At the r²SCAN ΔSCF on r²SCAN+rVV10 geometries level, an F atom (bonded to W; one of 2 alike) of intact adsorbed WF6 on clean m-HfO2(001) (adsorbed at a surface density of 0.95 × 10¹⁴ per cm²) (remark: not checked against measurements; the surface is metastable, as it has a lower form; at best metastable, as a reacted form is lower; a bond of the surface opens) shows a F 1s CLS in the initial-state approximation, relative to F bonded to W in isolated WF6 molecules of -0.05 eV.
At the r²SCAN+rVV10 level, the etch step (*Ge)SiI3 + H(g) → *Ge• + SiHI3(g) (H• breaking the last Si-Ge back bond, from the Si side) on H-covered Ge(111) with one adatom bound to each topmost Ge (1.25 nm² slab model) shows an out-of-plane dipole change per cell at the transition state (relative to the surface before reaction, positive outwards) of -0.28 e Å, a net charge on the reacting Ge atom at the transition state from Hirshfeld population analysis of 0.02 e, a net charge on the reacting Si atom at the transition state from Hirshfeld population analysis of 0.16 e, a net charge on the reacting H atom at the transition state from Hirshfeld population analysis of -0.09 e and a post-reaction outward dipole of the simulation cell minus that of the pre-reaction surface (any gas-phase product excluded) of 0.12 e Å.
At the optB88-vdW//rev-vdW-DF2 level, the reaction Ni(Me-amd)2* → Ni(CH3NC(CH3)NCH2)(Me-amd)* + H* on Ni/Si-terminated NiSi(111) precovered with 2.6 Si per nm² (1.54 nm² cell, Me-amd: N,N'-dimethylacetamidinate) (remark: the same calculation in rev-vdW-DF2 missed its lab check on clean surfaces' barriers; the surface itself rearranges; the saddle has no imaginary mode on a rigid slab; DFT didn't follow the whole path) shows a reaction barrier measured from the adsorbed reactant of 2.30 eV.
According to HSE06 on r²SCAN geometries, a Ga atom (bonded to 4 O; 3.69 Å from the defect) at an O vacancy (charge +2; the missing O was bonded to 1 In and 3 Ga; nearest metals In at 2.0 Å, Ga at 2.3 Å, Ga at 2.3 Å, Ga at 2.6 Å and Ga at 3.4 Å) in amorphous indium gallium zinc oxide with an atomic ratio of In:Ga:Zn = 1:2:1 (remark: such values missed their lab check; a learned potential made the glass; includes a lasting rearrangement of the glass) has a C_Q(⁷¹Ga) of 13.2 MHz.
According to HSE06 on r²SCAN+rVV10 geometries, Mg-Mo codoped zincblende GaN with 12.5% and 4.17% of the cations replaced, respectively (0 GPa, Ga40Mg6Mo2N48 quasirandom supercell, single configuration) (remark: not checked against measurements) has a VBM position with the wurtzite VBM as zero, anion-aligned of 0.18 eV and a conduction band minimum relative to that of the wurtzite phase, anion-aligned of -0.15 eV.
According to ωB97M-V//ωB97X-D3(BJ), the gas-phase protolysis SiH(N(CH3)2)3 + N2H4 → SiH(N(CH3)2)2(NHNH2) + HN(CH3)2 has an Eckart tunnelling factor κ at 100 °C for the highest TS of 3.7, an Eckart tunnelling factor κ at 200 °C for the highest TS of 2.1, an Eckart tunnelling factor κ at 300 °C for the highest TS of 1.6 and an Eckart tunnelling factor κ at 400 °C for the highest TS of 1.4.
According to optB88-vdW//rev-vdW-DF2, the reaction Ir(EtCp)(cod)* → Ir(cod)* + (EtCp)* on Ir(111) precovered with 5.6 CO per nm² (1.61 nm² cell, cod: 1,5-cyclooctadiene) (remark: the same calculation in rev-vdW-DF2 missed its lab check on clean surfaces' barriers; the barrier may be too high, as the path starts above the reactants' lowest state; DFT didn't follow the whole path) has a reaction barrier measured from the adsorbed reactant of 1.37 eV.
At the r2SCAN level, the complex formed by a substitutional Al impurity and Fe at an interstitial site in Si-I (μ_tot(q = +1) = 4 μB, μ_tot(q = 0) = 3 μB) (remark: one charge would lose its carrier to a band; such energies were too low in their lab check) shows a vertical emission energy for radiative capture of an electron by the defect in charge state +1 of 0.69 eV and an E_abs for hole photoemission to the valence band from q = +1 (vertical) of 0.08 eV.
According to r2SCAN, an O atom (bonded to 3 Ga; to 2 Ga without the defect; 3.90 Å from the defect) at interstitial H (charge -1; as a hydroxyl; nearest metals Ga at 2.2 Å, Ga at 2.3 Å, In at 2.7 Å, Ga at 3.3 Å and Ga at 3.6 Å) in amorphous indium gallium oxide with an atomic In:Ga ratio of 1:5 (remark: not checked against measurements; a learned potential made the glass; the structure isn't a minimum in HSE06; it may ionize in a larger cell; metals trap two of the electrons, and in HSE06 such forms are almost never as stable as charge +1; without the cell's charged background, about 0.2 eV higher per unit of positive charge; with the core hole its sign may differ) has an initial-state O 1s binding energy relative to the average for oxygen in the defect-free film of -0.47 eV and an initial-state contribution to the O 1s binding energy shift, referenced to the same atom with no defect present of 0.53 eV.
According to r²SCAN + a Boltzmann size-effect model, Ni2AuSn4 in R-3m ((0001) top surface, current in that plane and perpendicular to [11-20], single crystal with fully diffuse surfaces) (remark: not checked against measurements; its bulk resistivity comes from a calculation that missed its lab check) has a resistivity at 295 K for a film thickness of 5 nm of 17.3 μΩ-cm, a resistivity at 295 K for a film thickness of 10 nm of 12.8 μΩ-cm and a resistivity at 295 K for a film thickness of 20 nm of 10.3 μΩ-cm.
According to HSE06, a Si DB (3 N back-bonds) with Sb on the Si site, Si3N4 on polar GaN, near-interface (a-Si3N4/GaN(000-1) N-face, interface 2, 5.1 Å into the a-Si3N4) (remark: one site in one model; shallow levels aren't counted; the carrier is trapped on other atoms nearby) has a stable defect charge at EF − EV = 0, with EV that of GaN of 2 e and a favored charge state under n-type-limit conditions, EF = EC of GaN of -1 e.
According to rev-vdW-DF2, a single Fe adatom on clean tetragonal W2N(001) (β-Mo2N structure) (remark: the same calculation in r2SCAN+rVV10 missed its lab check on barriers; the adatom is metastable, as it's lower once it enters or rearranges the surface; the surface is metastable, as it has a lower form) has a lowest hopping diffusion barrier of 0.974 eV.
At the r²SCAN+rVV10 level, the reaction O-Mg(C5H5)* + O3 → O-Mg(C5H5O3)* (oxidant's insertion; following O-H* + MgCp2 → O-Mg(C5H5)* + CpH; the grafted Mg is bonded to one O and one OH of the surface) on α-cristobalite SiO2(101) with 4.9 Q3 silanols (single Si-OH) per nm² (lateral cell area of 1.63 nm²) (remark: not checked against measurements) shows a pre-reaction adsorption energy, negative when bound of -0.29 eV and a product energy referenced to the separated reactants, at the energetically preferred site found of -1.50 eV.
At the HSE06 level, Cl incorporated on the As sublattice in cubic GaAs (μ_tot(q = +2) = 0 μB, μ_tot(q = +1) = 1 μB) (remark: one charge is never the lowest (negative U); from an extrapolated curve; such barriers missed their lab check, and real ones can be far lower) shows a classical hole capture barrier at charge +1 from the configuration coordinate diagram of 0.27 eV.
At the ωB97X-D3(BJ) level, the gas-phase insertion WH2Cp2 + SiHCl → WH(SiH2Cl)Cp2 shows a length of the reacting W–H bond in the first reactant of 1.70 Å, a Mayer bond order in reactant 1 of the W–H bond involved in the reaction of 0.90 and an atomic charge of W in the first reactant from Hirshfeld population analysis of 0.17 e.
At the LDA level, antipolar o-HfO2 (Pbca) with 6.25% Ca cation substitution compensated by 3.12% vacancies on the O sublattice (on a (001) polar-phase template at +2% epitaxial strain, in its own energetically favored orientation, one Hf30Ca2O62 quasirandom configuration) (remark: not checked against measurements) shows a calculated energy gap (counting any defect levels) of 3.71 eV.
According to LC-ωPBE-D3(BJ)/SMD//B3LYP-D4, the aqueous cleavage of the Si-Ge bond of SiH(OH)2-GeH3 (a cluster model of SiGe) by water (helped by NH3) (3 further explicit waters, etchant at 1 mol/L, associative path) (remark: this method missed its lab check; in ωB97M-V/SMD it lies below a neighboring minimum, so is no barrier from that side) has a Gibbs free energy of TS2 (Si–Ge bond cleavage) relative to the separated reactants at 25 °C of 50.3 kJ mol⁻¹.
According to r2SCAN, the complex formed by C incorporated on the B sublattice and Si incorporated on the B sublattice in h-BN in P63/mmc (at the experimental lattice parameters, charge state 0) (remark: such values missed their lab check, which had only other elements) has a B 1s binding energy shift from the defect-free crystal in the initial-state approximation, for one atom 2.2 Å from the defect centre (lower value of 2 site types at this distance) of 0.31 eV, a B 1s BE shift vs. defect-free bulk in the initial-state approximation (single atom 2.2 Å from the defect centre, higher-valued of 2 environments at this distance) of 0.56 eV, an initial-state B 1s core-level binding-energy shift relative to the perfect crystal, averaged over 2 atoms 3.3 Å from the defect center of 0.58 eV, an initial-state B 1s core-level binding-energy shift relative to the perfect crystal, averaged over 2 atoms 3.4 Å from the defect center of -0.24 eV, a B 1s binding energy shift from the defect-free crystal in the initial-state approximation, for one atom 3.8 Å from the defect centre (lower value of 2 site types at this distance) of -0.28 eV and a B 1s BE shift vs. defect-free bulk in the initial-state approximation (single atom 3.8 Å from the defect centre, higher-valued of 2 environments at this distance) of 0.51 eV.
At the RPBE//r²SCAN+rVV10 level, the reaction CoCp(CO)2 → Co(C5H5)(CO)* + CO* (dissociative adsorption) on bare Ni(111) surface (lateral cell area of 0.83 nm²) (remark: r2SCAN+rVV10 missed its lab check on barriers) shows an activation energy from the adsorbed state of 0.01 eV, an energy of the transition state above the separated reactants of -0.36 eV and a reverse activation barrier Ea(rev) of 0.69 eV.
According to RPBE, non-defect Si-O bond near the interface of a-SiO2 covered by a-HfO2 (1.3 Å into the amorphous SiO2 from interface 1, total charge 0, reaction: among the atoms of Si-O + HCl, a step that breaks Cl-H and forms O-H and Si-Cl) (remark: one path at one site in one model; a more direct path may be much lower; more than one step, with one saddle converged; not checked against measurements) has a relative energy of the transition state (zero: separated neutral site and HCl gas molecule) of 4.07 eV.
At the BEEF-vdW on rescaled rev-vdW-DF2 geometries level, a layer of atomic F on the Mo/Si-terminated tetragonal MoSi2(110) surface (F at a coverage of 5.6 × 10¹⁸ atoms m⁻²) (remark: the same calculation in rev-vdW-DF2 missed its lab check on pure metals) shows a ⟨E_ads⟩ per F, reference HF(g) − ½ H2(g), negative if exothermic of -0.97 eV.
At the HISS level, H_O in a-InSnO (In:Sn = 5:1) (mean value over the sites) (remark: a learned potential made the glass; not checked against measurements; leaves out levels buried in the valence band, so may be too shallow; some of its traps are shallow in r2SCAN, and may ionise in a larger cell) shows a filled KS defect level vs. CBM, q = -1 of -1.08 eV.
According to RPBE//rev-vdW-DF2, an adsorbed Cl atom on the Si-terminated Mo3Si(110) surface precovered with 5.9 I atoms/nm² (lateral cell area: 1.35 nm²) (remark: the same calculation in rev-vdW-DF2 missed its lab check on clean surfaces) has a ΔE_ads (negative for stable adsorption) of -1.76 eV and a change in adsorbate binding energy from the clean surface (positive = weakened, negative = strengthened) of 1.11 eV.
According to RPBE//rev-vdW-DF2, the reaction Al(C2H5)3* → Al(C2H5)2* + C2H5* on Al-terminated RuAl(100) precovered with 2.5 acac per nm² (1.61 nm² cell, acac: acetylacetonate) (remark: the reactant is unbound in this method, so this means little) has a reaction barrier measured from the adsorbed reactant of 1.18 eV.
According to rev-vdW-DF2 on r²SCAN+rVV10 geometries, the reaction Si-O + H2S → Si-SH + H-O of one molecule with one Si-O bond in methyl-terminated OSG (SiCOH) with Me/Si ≈ 0.33 (Si30C10O55H30 cell) (for one representative 1.62 Å Si–O bond, attacked Si coordinated by 4 O, leaving O by 2 Si, Si–O–Si angle 137°) (remark: not checked against measurements; the glass is a bond-switching model) has a ΔE(free molecule + empty glass → pre-reaction complex) of 0.00 eV.
At the r²SCAN+rVV10 level, the band of the rock of CH3 bonded to N (mixed with the antisymmetric N-C stretch of CH3 bonded to N; the 2nd highest in wavenumber of 3 such; 12 modes per cell) at the reacting site after the step Hf(NMe2)4 → Hf(NMe2)3* + NMe2* on Ru(0001), with a quarter layer of O in hcp hollows (2×2) (1.0 nm² cell) (remark: such values missed their lab check in r2SCAN+rVV10; the product may have lower forms) shows a harmonic wavenumber of the lowest mode in the band of 1068 cm⁻¹ and a maximum harmonic wavenumber among the band's modes of 1153 cm⁻¹.
At the transition-state theory on r²SCAN+rVV10 level, the etch step *GaF + *NH + HCl(g) → *GaF-Cl + *NH-H (HCl splitting its H-Cl bond over GaF and NH) on GaN(10-10), with one F on each top Ga and one H on each top N (0.99 nm² cell) (remark: not checked against measurements) shows a base-10 logarithm of the reaction rate in s⁻¹ per unoccupied site, starting from the gaseous reactant at 1 Torr and 25 °C of -20.8, a base-10 logarithm of the reaction rate in s⁻¹ per unoccupied site, starting from the gaseous reactant at 1 Torr and 250 °C of -11.0, a base-10 logarithm of the reaction rate in s⁻¹ per unoccupied site, starting from the gaseous reactant at 1 Torr and 600 °C of -5.6, a log base 10 of the per-second reaction rate constant of the adsorbed species at 25 °C of -19.3, a log base 10 of the per-second reaction rate constant of the adsorbed species at 250 °C of -6.2 and a log base 10 of the per-second reaction rate constant of the adsorbed species at 600 °C of 0.7.
According to r2SCAN, an O atom (bonded to 2 In, 1 Ga and 1 Zn; 2.99 Å from the defect) at an O vacancy (charge +2; the missing O was bonded to 2 In and 1 Ga; nearest metals In at 2.0 Å, Ga at 2.1 Å, Ga at 2.5 Å, In at 2.7 Å and Ga at 3.3 Å) in a-InGaZnO4 (cooling rate 3 K/ps) (remark: not checked against measurements; a learned potential made the glass; without the cell's charged background, about 0.2 eV higher per unit of positive charge; with the core hole its sign may differ) has an initial-state O 1s binding energy relative to the average for oxygen in the defect-free film of 0.14 eV and an initial-state contribution to the O 1s binding energy shift, referenced to the same atom with no defect present of -0.01 eV.
At the rev-vdW-DF2 level, an ordered monolayer of the thiol C10H5F17S (R-SH → RS* + ½ H2, R = 1H,1H,2H,2H-perfluorodecyl) on bare Rh(111) (2.68 molecules per nm², 1 per cell) (remark: this kind of calculation missed its lab check; such tilts were far too large) shows a chain tilt with respect to the substrate normal of 49 deg.
At the r²SCAN on HSE06 geometries level, the complex formed by Ca incorporated on the Al sublattice and Si incorporated on the Al sublattice in corundum (Al2O3) (charge -1, spin 1/2, about C1 symmetry, nucleus: Ca with 6 O at 2.06 to 2.29 Å, part of the defect, 3.1 Å from the atom with the most spin) (remark: this charge is never the stable one) shows a calcium-43 NQCC of -4.30 MHz and a net spin within the atom's Voronoi cell of 0.000 electrons.
According to r²SCAN+rVV10, one He atom in a-LaAlO3 (at one cell's lowest site, centred 2.56 Å from the nearest atom of the undisturbed glass, closest contacts He to O 2.62 Å and He to O 2.63 Å) (remark: not checked against measurements; a learned potential made the glass) has a dissolution energy (referenced to the free gas, negative if favorable) of 0.12 eV and a zero-point energy correction to the solution energy of 0.04 eV.
According to LAK with a full core hole on r²SCAN geometries, an O atom (neighbours Zn at 1.83 Å (which has 4 O), Zn at 1.90 Å (4 O), In at 2.04 Å (5 O)) in amorphous indium gallium zinc oxide with an atomic ratio of In:Ga:Zn = 1:1:2 (defect-free, melt-quenched sample 6, broadened by 1 eV, energy scale aligned to the experimental peak of ZnO) (remark: such values missed their lab check; a learned potential made the glass) has an O K-edge absorption threshold (taken at a cross-section of 0.25 Mb) of 531.88 eV, a centre of gravity of the oxygen K-edge X-ray absorption spectrum over 528–548 eV of 538.16 eV, a photon energy of the 1st of 2 absorption maxima at the oxygen K edge of 536.0 eV and an energy position of oxygen K-edge XANES peak 2 of 2 of 541.9 eV.